PtPdFe3 (I4mm) was studied in HSE06 hybrid DFT, where its computed band gap equals 0.0 eV.
LiCuGeSe3 (P1) (1 + 1 superlattice) was studied in HSE06 hybrid DFT, where its computed band gap equals 1.1 eV.
Within LC-ωPBE, ordered Fe2TiSi0.5Ge0.5 (No. 129) (2 + 2 superlattice) (remark: doubtful: differences from other cells or methods may come from unequal k-meshes, smearings or other settings) is found to have a computed band gap of 6.4 eV.
CuPdPtCo2Si (No. 25) (1 + 1 superlattice) was studied in DFT (PBEsol), where its computed band gap equals 0.0 eV.
RuNb5Ge2 (No. 115) was studied in N12-SX, where its computed band gap equals 0.0 eV.
Within PBE0, BiAg2Ba2Sb (No. 187) (1 + 1 superlattice) (remark: doubtful: the k-mesh, or the interpolation on it, may be too coarse) is found to have a computed band gap of 1.2 eV.
Within r²SCAN-L, NiPtCo2Fe2 (No. 191) (2 + 2 superlattice) is found to have a computed band gap of 0.0 eV.
Within DFT (PBEsol), HfCrCN (No. 119) (1 + 1 superlattice) is found to have a computed band gap of 0.0 eV.
SnS (tin(II) sulfide) (No. 11) was studied in N12-SX, where its computed band gap equals 0.7 eV. In the lab, SnS (orthorhombic, Pnma) shows a band gap of 1.08 eV.
Within DFT (PBEsol), SnPdCu (No. 139) is found to have a computed band gap of 0.0 eV.
Within HSE06 hybrid DFT, HfZrO4 (P21) (4 + 4 superlattice) is found to have a computed band gap of 5.3 eV.
Mg2CoZn3 (R-3m) was studied in HSE03, where its computed band gap equals 0.0 eV.